Simulation summary

Task: estimate the PBEsol on HSE06 geometries result for the H_i–H_i center in monoclinic zirconia (charge +1, spin 1/2, about C1 symmetry, nucleus: Zr with 7 O at 2.07 to 2.27 Å, 3.25 Å from the atom with the most spin) (remark: hardly checked against measurements for such a metal; this charge is never the stable one; the orbital term is left out, and may be large; the isotropic part lacks core polarization).
Answer: axial ⁹¹Zr hyperfine coupling b (A∥ = a + 2b) -5.28 MHz

Task: estimate the PBEsol on HSE06 geometries result for a vacancy of O in HfZrO4 (Pc) (polar orthorhombic phase, Hf and Zr in alternate (001) planes, charge -1, spin 1/2, on the O site with 2 Hf and 2 Zr at a mean 2.19 Å, about C1 symmetry, nucleus: Zr with 6 O at 2.10 to 2.42 Å, with the most spin) (remark: hardly checked against measurements for such a metal; the orbital term is left out, and may be large; the isotropic part lacks core polarization).
Answer: axial ⁹¹Zr hyperfine coupling b (A∥ = a + 2b) 7.16 MHz